Computed values

Q: What does Boltzmann equation in r2SCAN give for Cs2I4La2O6SeTe [Pm, no. 6] (temperature: 300)?
A: The mean fractional phonon linewidth at T = 300 K from r²SCAN Boltzmann transport calculations is 9.30 %.

Task: estimate the DFT-r2SCAN result for a (102)-oriented surface of C11b NbSi2.
Answer: E_vac − E_F 4.6 eV
In experiments on NbSi2 (P6222), the work function is 4.18 eV (298 K).